| crystal | space group | functional | heat capacity per unit mass at constant volume and 298 K [J g⁻¹ K⁻¹] |
|---|---|---|---|
| ZnSrCl4 | I4_1/a, tetragonal | r2SCAN+rVV10 | 0.480 |
| MgCaSrSbAs | Cmc2_1, orthorhombic | r2SCAN+rVV10 | 0.340 |
| NbLiF6 | R-3, rhombohedral | r²SCAN | 0.758 |
| Al8CoZn3O16 | P-4m2, tetragonal | r2SCAN+U | 0.648 |
| InAl2CrS6 | C2/c | r²SCAN | 0.524 |
| TlIO4 | I4_1/a, tetragonal | r²SCAN | 0.303 |
| NbMnO3 | P-1, triclinic | r2SCAN+U | 0.500 |
| rocksalt CsH | Fm-3m, cubic | r2SCAN+rVV10 | 0.293 |
| Tl2CS3 | C2/c, monoclinic | r2SCAN+rVV10 | 0.245 |
| Dy2OS2 | Pnma | r²SCAN | 0.272 |
| Mn3SiS2F6 | C2, monoclinic | r2SCAN+U | 0.658 |
| Bi2SeO10Te2 | C2/c, monoclinic | r²SCAN | 0.320 |
| Ru2Fe2Sr8O13 | C2/m, monoclinic | r2SCAN+U | 0.431 |
| Y2GeTe4 | C2/m | r2SCAN+rVV10 | 0.224 |
| WNb2Ba4O12 | R3m, rhombohedral | r²SCAN | 0.343 |
| Ga2CoS4 | I-42m, tetragonal | r²SCAN | 0.474 |
| BaAg2GeSe3S | P1 | r2SCAN+rVV10 | 0.274 |
| LiCs2PO4 | Cmc2_1, orthorhombic | r²SCAN | 0.401 |
| Sc2CaO4 | Pnma, orthorhombic | r²SCAN | 0.703 |
| NaClO4·2H2O | P-1 | r2SCAN+rVV10 | 1.12 |
| SnPtS4 | P2/m, monoclinic | r2SCAN+rVV10 | 0.300 |
| Y4MnOSe6 | P63mc | r²SCAN | 0.314 |
| GeSi2S6 | C2/c, monoclinic | r²SCAN | 0.585 |
| Be2Sn2AsP3 | C2 | r²SCAN | 0.391 |